Simulation summary

## Zn₅S₂SeTe₂ (space group R3m, rhombohedral), (112̄0) surface plane, slab thickness = 4.0 Å
DFT (PBEsol) results
ionization potential (IP): 5.72 eV

## In₄GaAs₂Sb₃ (space group Imm2, orthorhombic), (100) surface plane, slab thickness = 8.9 Å
hybrid DFT (HSE06) results
ionization potential (IP): 4.96 eV

## Ba5SSe4 (space group Immm), (100) surface, 9.2 Å film
DFT (PBEsol) results
ionization potential (IP): 3.95 eV

## BaTa₂O₆ (space group C2/m, monoclinic), (110) surface plane, slab thickness = 14.3 Å
DFT (PBEsol) results
ionization potential (IP): 6.67 eV

## K₃OBr (space group P4/mbm, tetragonal), (100) surface plane, slab thickness = 7.3 Å
mBEEF results
ionization potential (IP): 2.38 eV

## Ga₂PAs (space group P2₁/m, monoclinic), (010) surface plane, slab thickness = 9.8 Å
HSE12 results
ionization potential (IP): 5.49 eV

## Ca₂BiF (space group P2₁/c, monoclinic), (001) surface plane, slab thickness = 3.4 Å
DFT (r2SCAN) results
ionization potential (IP): 3.75 eV

## AgAsO₃ (space group C2/m, monoclinic), (110) surface plane, slab thickness = 4.1 Å
HISS results
ionization potential (IP): 7.74 eV